At the ωB97M-V//ωB97X-D3(BJ) level, gaseous ZrCl4(AsH3) (name: (arsine)tetrachlorozirconium) shows a change in the cation's energy on relaxing from the neutral's geometry of -0.89 eV and a change in the anion's energy on relaxing from the neutral's geometry of -0.45 eV.
According to LAK on r2SCAN geometries, an O atom (bonded to 3 In; 1.54 Å from the defect) at interstitial H (charge -1; as a hydroxyl; nearest metals Ga at 2.3 Å, In at 2.5 Å, In at 2.7 Å, In at 2.7 Å and In at 2.9 Å) in amorphous In-Ga mixed oxide with a molar In-to-Ga ratio of 1:1 (remark: such values missed their lab check; a learned potential made the glass; metals trap two of the electrons, and in HSE06 such forms are almost never as stable as charge +1) has a quadrupole coupling C_Q of ¹⁷O of 3.42 MHz.
At the HISS level, Ir at an interstitial site in m-hafnium oxide (total magnetic moment 2 μB for q = +5 and 1 μB for q = +4) (remark: an unsure charge correction; such values missed their lab check) shows an emission width at 0 K (electron capture at charge +5) of 0.52 eV.
According to r²SCAN, interstitial N in AuAl2 (space group Fm-3m) has a relaxation volume (192-site supercell) of 8.6 Å³, a distance from the defect atom to the nearest Al atom of 1.99 Å and a Bader charge of the N defect atom of -2.36 e.
According to r²SCAN, an O atom (bonded to 1 In, 1 Ga and 1 Zn; 3.19 Å from the defect) at an O vacancy holding two H (charge 0; as two H on metals; the missing O was bonded to 2 Ga and 1 Zn; nearest metals Ga at 1.9 Å, Zn at 2.1 Å, Ga at 2.2 Å, In at 3.4 Å and Ga at 3.7 Å) in low-density amorphous InGaZnO4 (5.24 g/cm³) (remark: such values missed their lab check; a learned potential made the glass; the sign means little, as η is near 1) has a quadrupole coupling C_Q of ¹⁷O of 5.12 MHz and a field-gradient asymmetry η of 0.90.
According to ωB97M-V//ωB97X-D3(BJ), the gas-phase dissociative electron attachment e⁻ + TiCl3(OSiMe3) → TiCl2(OSiMe3)⁻ + Cl (remark: not checked against measurements) has a thermochemical threshold energy at 0 K of 2.26 eV.
At the transition-state theory on r2SCAN+rVV10 level, HfCl4 adsorbed on a full inhibitor layer of HCOOH (bound by HCOOH → CHO2* + ½ H2; 7.6 per nm²), less one molecule per cell, on bare Ru(0001) (1.57 nm² cell) (remark: not checked against measurements; the inhibitors move aside, over an unknown barrier; with estimated vibrations) shows a Arrhenius activation energy of molecular desorption (250 °C) of 2.00 eV, a log10 of the prefactor of molecular desorption in s⁻¹ (250 °C) of 17.0, a log10 of the rate constant of molecular desorption in s⁻¹ (150 °C) of -6.9, a log10 of the rate constant of molecular desorption in s⁻¹ (250 °C) of -2.3 and a log10 of the rate constant of molecular desorption in s⁻¹ (350 °C) of 0.8.
According to ωB97M-V//r2SCAN+rVV10, AlMe3 adsorbed on bare β-Si3N4(10-10) (coverage 0.76 per nm², reacted: split into AlCH3 (on N) and 2 × CH3 (on Si), 2 Al-C bonds opened) (remark: not checked against measurements; counts from the monomer, though the vapour can be largely dimers) has a reactive adsorption energy from the gas (negative if exothermic) of -8.42 eV.
At the GGA-PBEsol level, enargite-type Cu3SbS4 (crystal structure from r²SCAN, lattice constants ordered c < b < a) (remark: its Fermi surface is small, so slight doping could change this greatly; it has a gap, or nearly one, in some functional, so may be no metal) shows a mean Fermi velocity of 1.61 ×10⁵ m/s.
At the r2SCAN+rVV10 level, one Au atom adsorbed on 4% biaxially tensile-strained free-standing pristine monolayer 1H-WSe2 (remark: not checked against measurements) shows a barrier to pass through the sheet from where it lands of 2.04 eV.
According to HSE06, the Au–B complex (Au_{Si}–B_{Si}) in silicon-I (charge 0, spin 1, about C1 symmetry, nucleus: Si with 4 Si at 2.35 to 2.39 Å, 3.6 Å from the atom with the most spin) (remark: the ground state is unsure; the isotropic part lacks core polarization) has an isotropic ²⁹Si hyperfine coupling a of -18.6 MHz and an axial ²⁹Si hyperfine coupling b (A∥ = a + 2b) of -3.21 MHz.
At the transition-state theory on rev-vdW-DF2//r2SCAN+rVV10 level, the reaction O-AlMe2* + H → O-AlMe* + CH4 (ligand's removal by a hydrogen atom; following O-H* + AlMe3 → O-AlMe2* + CH4; the grafted Al is bonded to one O and one OH of the surface) on hydroxylated α-cristobalite SiO2(101) with 4.9 single silanols per nm² (periodic surface cell, 1.63 nm²) (remark: not checked against measurements) shows a log10 of the rate of crossing the barrier in s⁻¹ (from the gas at 1 Torr, per free site, 100 °C) of -2.4, a log10 of the rate of crossing the barrier in s⁻¹ (from the gas at 1 Torr, per free site, 200 °C) of -1.0, a log10 of the rate of crossing the barrier in s⁻¹ (from the gas at 1 Torr, per free site, 300 °C) of 0.0 and a log10 of the rate of crossing the barrier in s⁻¹ (from the gas at 1 Torr, per free site, 400 °C) of 0.6.